DFT results

| formula | system | functional | remark | result |
|---|---|---|---|---|
| gas-phase reaction GeMe3(iBu) → GeMe3 + iBu | - | PBE0-D3(BJ) | - | BDE at 298 K 311.7 kJ mol⁻¹; entropy of reaction, ΔS_rxn (T = 298 K, P = 1 bar) 191 J/(mol K) |
| the gas-phase reaction SiF(NMe2)3 → SiF(NMe2)2 + NMe2 | - | r²SCAN-D4//PBE0-D3(BJ) | not checked against measurements | BDE at 298 K 384.6 kJ mol⁻¹ |
| gas-phase reaction GaH3(SMe2) → GaH3 + Me2S | - | r²SCAN-D4//PBE0-D3(BJ) | this method missed its lab check | BDE at 298 K 82.6 kJ mol⁻¹ |
| gas-phase reaction GeHF3 → GeF3 + H | - | r²SCAN-D4//PBE0-D3(BJ) | - | BDE at 298 K 343.3 kJ mol⁻¹ |
| gas-phase reaction WEtCl5 → WCl5 + Et | - | CCSD(T)//PBE0-D3(BJ) | spin-orbit coupling is treated only roughly | BDE at 298 K 93.9 kJ mol⁻¹ |
| the gas-phase reaction La(NH2)3 → La(NH2)2 + NH2 | - | r²SCAN-D4//PBE0-D3(BJ) | not checked against measurements | BDE at 298 K 374.4 kJ mol⁻¹ |
| gas-phase reaction ScCp2(NMe2) → ScCp2 + NMe2 | - | ωB97M-V//PBE0-D3(BJ) | not checked against measurements; unsure, as CCSD(T) disagrees | BDE at 298 K 310.9 kJ mol⁻¹; ΔG (298 K, 1 bar) 246 kJ mol⁻¹; ΔG (500 K, 1 bar) 204 kJ mol⁻¹; ΔG (700 K, 1 bar) 163 kJ mol⁻¹ |
| gas-phase reaction BCl3(C2H4) → BCl3 + C2H4 | - | ωB97M(2)//PBE0-D3(BJ) | this method missed its lab check; a ligand is only loosely held | BDE at 298 K 6.0 kJ mol⁻¹ |
| gas-phase reaction Ge(OtBu)2 → Ge(OtBu) + OtBu | - | CCSD(T)//PBE0-D3(BJ) | not checked against measurements | BDE at 298 K 392.0 kJ mol⁻¹ |
| gas-phase reaction AlHF2 → AlF2 + H | - | ωB97M(2)//PBE0-D3(BJ) | not checked against measurements | BDE at 298 K 355.3 kJ mol⁻¹ |
| gas-phase reaction AsEt2 → AsEt + Et | - | CCSD(T)//PBE0-D3(BJ) | - | BDE at 298 K 237.9 kJ mol⁻¹ |
| gas-phase reaction Ta(NH2)5 → Ta(NH2)4 + NH2 | - | PBE0-D3(BJ) | not checked against measurements | BDE at 298 K 335.8 kJ mol⁻¹; entropy of reaction, ΔS_rxn (T = 298 K, P = 1 bar) 163 J/(mol K) |
| gas-phase reaction GeCl3(Me-amd) → GeCl3 + Me-amd | Me-amd: N,N'-dimethylacetamidinato | ωB97M-V//PBE0-D3(BJ) | not checked against measurements; unsure, as CCSD(T) disagrees | BDE at 298 K 318.0 kJ mol⁻¹; ΔG (298 K, 1 bar) 260 kJ mol⁻¹; ΔG (500 K, 1 bar) 219 kJ mol⁻¹; ΔG (700 K, 1 bar) 178 kJ mol⁻¹ |
| gas-phase reaction TiCl2(NH2)2 → TiCl2(NH2) + NH2 | - | r²SCAN-D4//PBE0-D3(BJ) | not checked against measurements | BDE at 298 K 344.3 kJ mol⁻¹ |
| gas-phase reaction S(OH) → S + OH | - | r²SCAN-D4//PBE0-D3(BJ) | not checked against measurements | BDE at 298 K 322.9 kJ mol⁻¹ |
| gas-phase reaction ZnCl(NHiPr) → ZnCl + NHiPr | - | r²SCAN-D4//PBE0-D3(BJ) | not checked against measurements | BDE at 298 K 298.4 kJ mol⁻¹ |